Simulation summary

We ran HSE06 on ordered In$_{1.5}$Al$_{0.5}$O$_3$ (#148) and found that its total magnetic moment per atom is 0.00 μB per atom.
When ZrTi$_2$N (#12) is calculated with r2SCAN, the total magnetic moment per atom is 0.00 μB per atom.
When Mn$_5$Ga$_3$ (#65) is calculated with r2SCAN, the total magnetic moment per atom is 0.00 μB per atom.
We ran r2SCAN+rVV10 on BiGaS$_3$ (#14) and found that its total magnetic moment per atom is 0.00 μB per atom.
We ran r2SCAN on In24RhSi23O72 (C2) (remark: the magnetic order is undecided) and found that its total magnetic moment per atom is 0.01 μB per atom.
When Y3In5S12 (P21/m) is calculated with r2SCAN+rVV10, the total magnetic moment per atom is 0.00 μB per atom.
We ran r2SCAN on Hf4CoGa (P4/mcc) and found that its total magnetic moment per atom is 0.00 μB per atom.
When α-PbSnF4 (P4/nmm) is calculated with r2SCAN+rVV10, the total magnetic moment per atom is 0.00 μB per atom.
We ran r2SCAN on V$_5$Cr$_3$ (#123) and found that its total magnetic moment per atom is 0.15 μB per atom.
We ran r2SCAN on V$_6$MnGa (#123) and found that its total magnetic moment per atom is 0.16 μB per atom.
When ZrAs$_4$O$_{12}$ (#60) is calculated with r2SCAN, the total magnetic moment per atom is 0.00 μB per atom.
When Ag$_6$ZnIn$_3$ (#11) is calculated with r2SCAN, the total magnetic moment per atom is 0.00 μB per atom.